Computed values

According to PBE0-D3(BJ)/SMD//B3LYP-D4, the Zn-O bond-breaking reaction between HF and Zn(OH)(H₂O)₂-OZn(OH)(H₂O)₂ in water (model cluster for oxides of In, Ga, Zn or Sn, including IGZO and ITO) (3 additional explicit water molecules, 1 M etchant, pathway in which the metal first binds the incoming group) (remark: this method missed its lab check; the change with temperature is unreliable; the metal has fewer neighbors than in many solids, so may react far more easily than its film; the metal may hold too few waters; ωB97M-V's barriers on metals are below measured ones; forms with a further bridge, which can be much lower, were left out) has a log10 of the pseudo-first-order Eyring rate constant per bond in s⁻¹ at 80 °C and 1 mol/L etchant of 6.4.

According to PW6B95-D3(BJ)//ωB97X-D3(BJ), the gas-phase reaction HfI4 + Si(OH)(NH2)3 → Hf(OSi(NH2)3)I3 + HI (second reactant: a molecular model of a silanol on nitride; surface modeled: silicon nitride) (remark: not checked against measurements; another of the model's groups binds in the highest saddle, which may lie too low) has an activation enthalpy at 298 K relative to the separated reactants on the singlet surface of -51.9 kJ mol⁻¹.

According to r2SCAN+rVV10, monoclinic (P21/c) HfO2 with La on 6.25% of the cation sites and Ta on 6.25% of the cation sites (stress-free, one quasi-random Hf28La2Ta2O64 cell) (remark: not checked against measurements) has a short lattice constant of the pseudocubic cell of 5.124 Å, a b_pc (a_pc ≤ b_pc ≤ c_pc) of 5.218 Å and a length of the longest pseudocubic cell edge of 5.277 Å.

According to TASK, a near-interfacial H_i defect in a heterostructure of a-Al₂O₃ on bixbyite In₂O₃(001) (7.3 Å into the bixbyite In2O3 from interface 1, bonded to 1 O at charge +1, bonded to 2 In at charge -1) (remark: one site in one model; shallow levels aren't counted; its depth differs with its charge) has an energetically favoured charge state throughout the energy gap of In₂O₃ in the bixbyite structure of 1 e.

At the PBE0-D3(BJ)//ωB97X-D3(BJ) level, the gas-phase dissociation Ti(NMe2)2(OH)2 → Ti(NMe2)2(OH) + OH (remark: not checked against measurements) shows a D_0 of 4.66 eV.

At the transition-state theory on optB88-vdW//r2SCAN+rVV10 level, the reaction HfCp2Cl2 → HfC10H10Cl* + Cl* (HfCp2Cl2 = dichlorobis(cyclopentadienyl)hafnium) on amorphous HfO2 with 6.7 OH per nm² (1.19 nm² cell, gas at 10 Pa) (remark: r2SCAN+rVV10 missed its lab check on sticking probabilities; one patch of a glass that a learned potential made; the saddle covers only part of the step; with estimated vibrations) shows a lg(k/s⁻¹) for the reaction starting from the adsorbed state, 250 °C of 0.1.

According to rev-vdW-DF2, the reaction Al(CH3)3Cl* + RuCl(CO)3* → Ru(CH3)Cl(CO)3* + Al(CH3)2Cl* on Al-terminated RuAl(100) (remark: this method missed its lab check; an adsorbate has partly split) has a reaction barrier referenced to the separately adsorbed reactants of 1.27 eV.

According to HSE06 on r2SCAN geometries, a Zn atom (bonded to 4 O; 2.80 Å from the defect) at an O vacancy (charge +2; the missing O was bonded to 1 In, 1 Ga and 2 Zn; nearest metals In at 2.2 Å, Zn at 2.6 Å, Zn at 2.8 Å, Ga at 2.9 Å and Zn at 3.0 Å) in amorphous oxide with a metal composition of In:Ga:Zn = 5:1:6 (remark: such values missed their lab check; a learned potential made the glass; the structure isn't a minimum in HSE06) has a ⁶⁷Zn quadrupole coupling C_Q (eQV_zz/h) of 30.7 MHz.

At the transition-state theory on r2SCAN+rVV10 level, the reaction O-[C3H9Si]* + Hf(NMe2)4 → O-Hf(NMe2)3* + [C3H9Si]NMe2 (Hf(NMe2)4 = tetrakis(dimethylamido)hafnium) at a full inhibitor layer of (dimethylamino)trimethylsilane (bound by SiMe3(NMe2) + H* → SiC3H9* + C2H7N; 2.7 per nm²) on amorphous Al2O3 with 7.2 OH per nm² (1.11 nm² cell, gas at 10 Pa) (remark: not checked against measurements; from a constrained structure, not a true saddle; one patch of a glass that a learned potential made; the slab has a lower form; the true top may be higher; with estimated vibrations) shows a log10 of the site-normalised net rate (s⁻¹) at 150 °C, parallel reactions not considered of -23.9, a log10 of the site-normalised net rate (s⁻¹) at 250 °C, parallel reactions not considered of -20.4 and a log10 of the site-normalised net rate (s⁻¹) at 350 °C, parallel reactions not considered of -17.9.

At the r2SCAN + Landauer transport level, substitutional Co on Cu sites at the θ-CuAl₂ (112)[11̄0] symmetric tilt boundary (with 1.21 solute atoms per square nanometre) (remark: this method missed its lab check on pure metals' clean boundaries; may include another fault beside the boundary; a lower structure may exist; may not be converged) shows a Δγ_GB (specific resistance change from the clean GB) of 0.067 fΩ m², a RA of 0.655 fΩ m², a mean reflection coefficient for electrons of 39.5 % and a Landauer conductance divided by cross-sectional area of 0.6021 ×10¹⁵ S/m².

According to vdW-DF2, SiH₄ on TiN(111) with surface NH groups at full coverage in the next nitrogen lattice positions (molecularly adsorbed at 1.08 per nm²) (remark: not checked against measurements; an idealized termination) has an electronic adsorption energy ΔE_ads, exothermic negative of -0.21 eV.

At the PBE0-D3(BJ)//ωB97X-D3(BJ) level, an intermediate of the gas-phase ligand exchange Co(tmeda)Cl2 + BH3 → CoH(tmeda)Cl + BH2Cl (quartet, with both the old and the new bonds; tmeda: tetramethylethylenediamine) (remark: not checked against measurements) shows a H − H(separated reactants) at 298 K of -82.5 kJ mol⁻¹.